Calculated properties

1. Pd6SiBi2 (space group Immm): r²SCAN mean net atomic charge of Pd from Bader analysis -0.34 e, mean net atomic charge of Si from Bader analysis 1.02 e, mean net atomic charge of Bi from Bader analysis 0.50 e
2. V5Ru2Rh (space group I4/mmm): r²SCAN mean net atomic charge of V from Bader analysis 0.82 e, mean net atomic charge of Ru from Bader analysis -1.36 e, mean net atomic charge of Rh from Bader analysis -1.40 e